Simulation summary

Calculations on P63/mmc Zr2InN(0001) on Fm-3m PrH2(111) with r²SCAN+rVV10 yield a separation work of 2.16 J/m^2, a minimum distance across the interface d_min of 2.12 angstrom and a contact potential difference of 1.78 eV.
With r²SCAN+rVV10, we obtain for P63/mmc MoS2(0001) on I4/mmm Sr3Ti2O7(001), fit 2 a separation work of 0.456 J/m^2, a minimum distance across the interface d_min of 3.19 angstrom and a dipole potential step across the interface of 0.660 eV.